HSE06 run on orthorhombic Hf0.5Zr0.5O2 MIM capacitor with (111)-oriented TiN electrodes, 5.6 added O atoms per nm² and one Hf replaced by Y, at interface 1, 2.9 Å from the electrode's outer plane, bonded to 7 O, 6.3×10¹³ per cm² (remark: one site in one model; run without spin) finished: electrons donated by the defect to the electrode (Bader) = -0.41, Bader charge of the Y atom = 2.18 e
r2SCAN run on oxygen vacancy defect in an amorphous HfO2 capacitor with top and bottom W(110) electrodes, mixed Hf/W site (1 Hf, 3 W), 1.2 Å from the electrode's outermost plane at interface 1, 8.8×10¹³ cm⁻² (remark: one site in one model) finished: electrons donated by the defect to the electrode (Bader) = 1.02, smallest W-W separation across the vacancy = 2.72 angstrom
PBEsol run on interstitial O in a stack of monoclinic ZrO2(010) between TiN(001) electrodes, 2.1 Å from the electrode's outer plane at interface 2, 9.2×10¹³ per cm² (remark: one site in one model; the defect moves or rebonds away from this site) finished: electrons donated by the defect to the electrode (Bader) = -0.61, Bader charge of the O atom = -1.31 e
HSE06 run on interstitial F in a stack of monoclinic HfO2(010) between TiN(001) electrodes with 3.7 extra O per nm², at interface 1, 2.6 Å away from the last atomic plane of the electrode, 9.4×10¹³ cm⁻² (remark: one site in one model) finished: electrons donated by the defect to the electrode (Bader) = -0.41, Bader charge of the F atom = -0.78 e
PBEsol run on hydrogen interstitial in an amorphous Al2O3 capacitor stack with Mo(110) electrodes, at interface 1, 1.3 Å away from the last atomic plane of the electrode, 8.9×10¹³ cm⁻² (remark: one site in one model) finished: electrons donated by the defect to the electrode (Bader) = -0.28, Bader charge of the H atom = -0.44 e
HSE06 run on H_O in an amorphous-Al2O3 stack with TiN(001) electrodes on both sides, mixed Al/Ti site (3 Al, 1 Ti), 1.9 Å from the electrode's outermost plane at interface 1, 8.6×10¹³ cm⁻² (remark: one site in one model; includes another atom's leaving its site) finished: electrons donated by the defect to the electrode (Bader) = 0.78, Bader charge of the H atom = -0.80 e
LAK run on O_i in a supercell of m-HfO2(010) between Pt(111) electrode slabs, at interface 2, 1.9 Å away from the last atomic plane of the electrode, 9.4×10¹³ cm⁻² (remark: one site in one model; run without spin) finished: electrons donated by the defect to the electrode (Bader) = -0.92, Bader charge of the O atom = -1.17 e
HSE06 run on La at Hf's lattice site in an m-HfO2(001) stack between Ti3AlC(001) electrodes, at interface 1, 2.8 Å from the electrode's outer plane, bonded to 6 O, 7.5×10¹³ per cm² (remark: one site in one model; run without spin) finished: electrons donated by the defect to the electrode (Bader) = -0.08, Bader charge of the La atom = 2.09 e
LAK run on O vacancy in a stack of orthorhombic Hf0.5Zr0.5O2 between W(001) electrodes, sheet concentration of 7.5×10¹³ cm⁻² in orthorhombic-phase Hf0.5Zr0.5O2, 6.5 Å from the electrode's outer atomic plane at interface 2, site with bonds to 2 Hf and 1 Zr (remark: one site in one model) finished: electrons donated by the defect to the electrode (Bader) = 0.59